Computed values

[r2SCAN on HSE06 geometries] m-O₂Zr, Tc atom occupying a Zr lattice site, charge -1, spin 1, about C1 symmetry, nucleus: O with 2 Zr at 2.04 to 2.13 Å and 1 Tc at 2.10 Å, 2.1 Å from the atom with the most spin (remark: in a test radical the isotropic part was over 25% off the all-electron value): ¹⁷O Fermi contact term = -0.34 MHz, ¹⁷O dipolar hyperfine coupling T (A∥ = a_iso + 2T) = -2.32 MHz
[PBEsol on HSE06 geometries] polar orthorhombic HfO₂ (Pca2₁), Ti–Zr defect pair (Ti_Hf–Zr_Hf), charge +1, spin 1/2, about C1 symmetry, nucleus: O with 3 Hf at 2.05 to 2.15 Å, 2.71 Å from the atom with the most spin (remark: a lower, rearranged state exists; the electron may be partly the host's own): ¹⁷O Fermi contact term = -4.27 MHz, ¹⁷O dipolar hyperfine coupling T (A∥ = a_iso + 2T) = -10.1 MHz, ¹⁷O quadrupole coupling constant = 0.80 MHz, Voronoi spin population of the atom = 0.064 electrons
[PBEsol on HSE06 geometries] MgO (Fm-3m), Ti on Mg's site next to a vacancy of Mg, charge +1, spin 1/2, about Cs symmetry, nucleus: O with 5 Mg at 2.12 to 2.23 Å, with the most spin (remark: HSE06, which gave the structure, may spread the hole too far): ¹⁷O Fermi contact term = -22.4 MHz, ¹⁷O dipolar hyperfine coupling T (A∥ = a_iso + 2T) = -66.9 MHz, ¹⁷O quadrupole coupling constant = -7.76 MHz, Voronoi spin population of the atom = 0.458 electrons
[HSE06] ordered Hf₀.₅Zr₀.₅O₂ (Pc), Si–W defect pair (Si_Hf–W_Hf), polar orthorhombic phase, Hf and Zr in alternate (001) planes, charge -1, spin 3/2, about C1 symmetry, nucleus: O with 1 Si at 1.67 Å and 2 Zr at 2.16 to 2.32 Å, 3.15 Å from the atom with the most spin: ¹⁷O Fermi contact term = -5.13 MHz, ¹⁷O dipolar hyperfine coupling T (A∥ = a_iso + 2T) = -0.99 MHz, ¹⁷O quadrupole coupling constant = -4.72 MHz, η_EFG = 0.28, Voronoi spin population of the atom = 0.031 electrons, local s-channel spin population (PAW-sphere projection) = 0.002 electrons
[r2SCAN on HSE06 geometries] α-Al₂O₃, Ca–Ge defect pair (Ca_Al–Ge_Al), charge +2, spin 1, about C1 symmetry, nucleus: O with 3 Al at 1.86 to 1.93 Å and 1 Ca at 2.14 Å, 2.14 Å from the atom with the most spin (remark: in a test radical the isotropic part was over 25% off the all-electron value): ¹⁷O Fermi contact term = -39.1 MHz, ¹⁷O dipolar hyperfine coupling T (A∥ = a_iso + 2T) = -31.4 MHz
[DD-PBE0 on HSE06 geometries] zircon (O₄SiZr), H in an interstitial position, charge 0, spin 1/2, about C1 symmetry, nucleus: O with 1 Si at 1.61 Å and 2 Zr at 2.21 to 2.22 Å, 2.22 Å from the atom with the most spin (remark: this charge is never the stable one): ¹⁷O Fermi contact term = 5.47 MHz, ¹⁷O dipolar hyperfine coupling T (A∥ = a_iso + 2T) = -1.84 MHz, Voronoi spin population of the atom = 0.036 electrons
[r2SCAN on HSE06 geometries] β-Ga2O3 (C2/m), Li on Ga's site next to Si on Ga's site, charge +1, spin 1, on the Ga site with 4 O at a mean 1.84 Å and the Ga site with 4 O at a mean 1.84 Å, about C1 symmetry, nucleus: O with 2 Ga at 1.90 to 2.01 Å and 1 Li at 1.95 Å, 2.95 Å from the atom with the most spin (remark: in a test radical the isotropic part was over 25% off the all-electron value): ¹⁷O Fermi contact term = -51.3 MHz, ¹⁷O dipolar hyperfine coupling T (A∥ = a_iso + 2T) = -58.0 MHz
[HSE06] HfO₄Si (I4₁/amd), Cu atom occupying a Hf lattice site, charge -2, spin 1/2, about C2v symmetry, nucleus: O with 1 Si at 1.63 Å and 2 Hf at 2.11 to 2.30 Å, 4.49 Å from the atom with the most spin, mean of 2 alike: ¹⁷O Fermi contact term = -2.12 MHz, ¹⁷O dipolar hyperfine coupling T (A∥ = a_iso + 2T) = -0.72 MHz, ¹⁷O quadrupole coupling constant = -3.03 MHz, η_EFG = 0.76, Voronoi spin population of the atom = 0.004 electrons, local p-channel spin population (PAW-sphere projection) = 0.003 electrons
[PBEsol on HSE06 geometries] rutile GeO2 (P42/mnm), Ga on Ge's site next to Ga on Ge's site, charge 0, spin 1, about Cs symmetry, nucleus: O with 2 Ge at 1.96 to 2.02 Å and 1 Ga at 2.08 Å, 3.0 Å from the atom with the most spin (remark: not a gapped ground state in this method): ¹⁷O Fermi contact term = -8.74 MHz, ¹⁷O dipolar hyperfine coupling T (A∥ = a_iso + 2T) = -32.4 MHz, ¹⁷O quadrupole coupling constant = -2.16 MHz, Voronoi spin population of the atom = 0.435 electrons
[PBEsol on HSE06 geometries] rutile (O₂Ti), Co atom occupying a Ti lattice site, charge +2, spin 3/2, about Cs symmetry, nucleus: O with 1 Co at 1.83 Å and 2 Ti at 2.17 to 2.20 Å, with the most spin, mean of 2 alike (remark: a lower, rearranged state exists): ¹⁷O Fermi contact term = -6.73 MHz, ¹⁷O dipolar hyperfine coupling T (A∥ = a_iso + 2T) = -23.5 MHz, ¹⁷O quadrupole coupling constant = -2.50 MHz, Voronoi spin population of the atom = 0.450 electrons
[HSE06] hexagonal La₂O₃, Co atom occupying a La lattice site, charge +2, spin 3, about Cs symmetry, nucleus: O with 1 Co at 1.84 Å and 3 La at 2.40 Å, 1.84 Å from the atom with the most spin (remark: a lower, rearranged state exists): ¹⁷O Fermi contact term = -11.3 MHz, ¹⁷O dipolar hyperfine coupling T (A∥ = a_iso + 2T) = -4.47 MHz, ¹⁷O quadrupole coupling constant = -3.72 MHz, η_EFG = 0.03, Voronoi spin population of the atom = 0.334 electrons, local s-channel spin population (PAW-sphere projection) = 0.010 electrons